Computed values

Q: What does r²SCAN give for Ag2Zn2Ga5 (space group P-1)?
A: The L* value is 90, the a* coordinate in CIELAB color space is 0.00, the CIE 1976 b* coordinate is -1 and the metric chroma C*ab is 1.

Task: estimate the r²SCAN result for SrY5Mg6 (space group Immm).
Answer: mean Bader effective charge QB of Sr 1.11 e, mean Bader effective charge QB of Y 0.97 e and mean Bader effective charge QB of Mg -0.99 e

Task: estimate the r²SCAN+rVV10 result for Ag2SnSe2 (space group C2/c).
Answer: ħω_p 0.55 eV, square root of the mean-square Fermi velocity 3.54 ×10⁵ m/s, product of resistivity and mean free path 602 ×10⁻¹⁶ Ω m², minimum plasma energy ħω_p 0.41 eV, largest principal value of ωp 0.69 eV and ρ × λ (best axis) 415 ×10⁻¹⁶ Ω m²

Q: What does r²SCAN give for Ag2Au4Sn3 (space group C2/m)?
A: The bare intraband plasma frequency ħω_p is 5.81 eV, the lowest unscreened intraband plasma energy over electric-field directions is 4.22 eV, the energy of the lowest plasmon mode is 11.11 eV, the plasmonic figure of merit −ε′/ε″ at 633 nm is 0.73, the total solar absorptance of an opaque surface is 30 % and the T_lum (film thickness 10 nm) is 25 %.

Q: What does r²SCAN+rVV10 give for Tl2UGeSe4 (space group P2/m)?
A: The b-axis hole effective mass is 0.53 mₑ.

Task: estimate the r²SCAN result for CuHgSBr (space group Pbam).
Answer: mean Cu Bader volume 15.1 Å3, mean Hg Bader volume 24.0 Å3, mean S Bader volume 23.1 Å3 and mean Br Bader volume 32.5 Å3

Q: What does r²SCAN+rVV10 give for NiZrTe2 (space group Cmce)?
A: The interband imaginary permittivity ε″ at 0.5 eV is 17, the interband imaginary permittivity ε″ at 0.75 eV is 19, the interband imaginary permittivity ε″ at 1 eV is 16, the interband imaginary permittivity ε″ at 1.25 eV is 10, the interband imaginary permittivity ε″ at 1.5 eV is 11 and the interband imaginary permittivity ε″ at 2 eV is 10.

Task: estimate the r²SCAN result for KCO2N5 (space group P21/c).
Answer: potassium electric field gradient (Vzz) -2.02 ×10²¹ V/m², electric field gradient asymmetry η at the potassium nucleus 0.80, size of the K NMR quadrupolar coupling CQ 2.95 MHz, highest K NQR frequency 1.63 MHz, carbon electric field gradient (Vzz) 1.64 ×10²¹ V/m² and electric field gradient asymmetry η at the carbon nucleus 0.05

Task: estimate the r²SCAN+rVV10 result for Nd3CuGeSe7 (space group P63).
Answer: 4p-projected electron count per Se site in the occupied bands 4.6 and centroid of the occupied Se 4p PDOS (E_VBM = 0) -2.51 eV

Task: estimate the r²SCAN result for Ba4Ag2O (space group I4/mmm).
Answer: ħω_p 2.32 eV, square root of the mean-square Fermi velocity 3.18 ×10⁵ m/s, product of resistivity and mean free path 30.9 ×10⁻¹⁶ Ω m², minimum plasma energy ħω_p 1.74 eV, largest principal value of ωp 2.57 eV and ρ × λ (best axis) 25.8 ×10⁻¹⁶ Ω m²

Task: estimate the r²SCAN+U result for Pb2CoTeO6 (space group R-3).
Answer: Co-projected spin moment magnitude from a calculation with spin-orbit coupling 2.63 μB

Q: What does r²SCAN give for Ba7PdAu4 (space group Cm)?
A: The bulk elastic modulus is 23 GPa.

Task: estimate the r²SCAN result for Ca2Pd3Ga2 (space group C2/m).
Answer: E_form -0.73 eV per atom

Task: estimate the r²SCAN result for Dy3Pd2Ga9 (space group Immm).
Answer: interband imaginary permittivity ε″ at 0.5 eV 64, interband imaginary permittivity ε″ at 0.75 eV 42, interband imaginary permittivity ε″ at 1 eV 32, interband imaginary permittivity ε″ at 1.25 eV 33, interband imaginary permittivity ε″ at 1.5 eV 33 and interband imaginary permittivity ε″ at 2 eV 34

Q: What does r²SCAN give for Fe3B4 (space group Immm)?
A: The bare intraband plasma frequency ħω_p is 3.55 eV, the lowest unscreened intraband plasma energy over electric-field directions is 1.78 eV, the total solar absorptance of an opaque surface is 48 %, the T_lum (film thickness 10 nm) is 27 %, the hyperbolic window width is 0.00 eV and the average interband ε₂ between 800 and 2500 nm is 29.

Q: What does r²SCAN give for Sr3Au8In3 (space group C2/m)?
A: The elastic constant C11 is 96.1 GPa, the elastic constant C12 is 63.8 GPa, the elastic constant C13 is 51.3 GPa, the elastic constant C22 is 106 GPa, the elastic constant C23 is 64.0 GPa and the elastic constant C33 is 80.6 GPa.

Task: estimate the HSE06 result for Ba2YbReO6 (space group Fm-3m).
Answer: calculated energy gap 0.70 eV

Q: What does r²SCAN give for Y2RuIr3P4 (space group P-4m2)?
A: The ħω_p is 3.81 eV, the square root of the mean-square Fermi velocity is 5.05 ×10⁵ m/s, the product of resistivity and mean free path is 18.3 ×10⁻¹⁶ Ω m², the minimum plasma energy ħω_p is 2.42 eV, the largest principal value of ωp is 4.34 eV and the ρ × λ (best axis) is 14.2 ×10⁻¹⁶ Ω m².

Q: What does r²SCAN+rVV10 give for Ba2As2Se5 (space group Cc)?
A: The mean Bader effective charge QB of Ba is 1.49 e, the mean Bader effective charge QB of As is 0.52 e and the mean Bader effective charge QB of Se is -0.80 e.

Task: estimate the r²SCAN+U result for BaLaCrO4 (space group I4mm).
Answer: hole eff. mass (ab plane) 3.8 mₑ

Task: estimate the r²SCAN result for LuCuSn (space group P63/mmc).
Answer: size of the Cu NMR quadrupolar coupling CQ 15.6 MHz, highest Cu NQR frequency 7.79 MHz, tin electric field gradient (Vzz) 5.03 ×10²¹ V/m² and electric field gradient asymmetry η at the tin nucleus 0.00

Q: What does r²SCAN+rVV10 give for FrHCl6 (space group C2/m)?
A: The electron effective mass along a direction 14° from [10−1] is 2.3 mₑ and the electron effective mass along a direction 19° from [101] is 27 mₑ.

Task: estimate the r²SCAN result for CoFeS4 (space group P21/c).
Answer: shortest S–S distance 2.10 Å, distance between the nearest iron and sulfur atoms 2.26 Å and distance between the nearest cobalt and sulfur atoms 2.31 Å

Q: What does r²SCAN+rVV10 give for K3Pm3NpS8 (space group R-3m)?
A: The electron density-of-states effective mass is 7.0 mₑ, the effective density of states in the conduction band at 300 K is 4.7e+20 per cm³, the gap to the next-higher conduction band in the same spin channel is 0.03 eV, the mh* is 12 mₑ, the mh* (DOS) is 6.4 mₑ and the effective density of states at the valence band edge at 300 K is 4e+20 per cm³.

Q: What does r²SCAN give for RuPtAg (space group P4/nmm)?
A: The ħω_p is 6.33 eV, the square root of the mean-square Fermi velocity is 6.08 ×10⁵ m/s, the product of resistivity and mean free path is 7.77 ×10⁻¹⁶ Ω m², the minimum plasma energy ħω_p is 3.93 eV, the largest principal value of ωp is 7.24 eV and the ρ × λ (best axis) is 5.99 ×10⁻¹⁶ Ω m².

Q: What does r²SCAN shifted to the HSE06 gap give for GaS (space group Pnnm)?
A: The static refractive index n(0) is 2.50, the high-frequency dielectric constant ε∞ is 6.25, the real part of the complex refractive index at 589 nm is 2.69, the static electronic birefringence is 0.074, the double refraction for 589 nm light is 0.166 and the V-number is 9.7.
As measured, GaS (P63/mmc) has a refractive index of 2.715 (at 633 nm). As measured, GaS (hexagonal, P63/mmc) has an electronic permittivity of 5.3 (along c).

Task: estimate the HSE06 result for BaV10O15 (space group Cmce).
Answer: magnitude of the largest V magnetic moment within atomic spheres 1.78 μB

Task: estimate the r²SCAN result for Ni8Ge2Sb (space group C2/m).
Answer: E_form -0.15 eV per atom

Task: estimate the r²SCAN result for TiNb4B6 (space group Cmmm).
Answer: mean Ti Bader volume 8.5 Å3, mean Nb Bader volume 13.0 Å3 and mean B Bader volume 9.5 Å3

Q: What does r²SCAN give for RaAm(PO4)2 (space group C2/c)?
A: The 2p-projected electron count per O site in the occupied bands is 5.0 and the centroid of the occupied O 2p PDOS (E_VBM = 0) is -2.81 eV.

Task: estimate the r²SCAN+U result for K2NpTaO6 (space group Fm-3m).
Answer: size of the Ta NMR quadrupolar coupling CQ 61.9 MHz, highest Ta NQR frequency 13.3 MHz, oxygen electric field gradient (Vzz) 2.32 ×10²¹ V/m², electric field gradient asymmetry η at the oxygen nucleus 0.32, size of the O NMR quadrupolar coupling CQ 1.44 MHz and highest O NQR frequency 0.423 MHz

Task: estimate the r²SCAN result for Sr3MgGe2 (space group Ibam).
Answer: m*h,∥c 0.58 mₑ, hole eff. mass (a direction) 0.64 mₑ and b-axis hole effective mass 1.8 mₑ